Calculated properties

At the optPBE-vdW level, Sb substituting for Zn (next to 3 S and 1 Te) in Zn4SSeTe2 (R3m) (1 in 16) shows a substitution energy of 2.23 eV.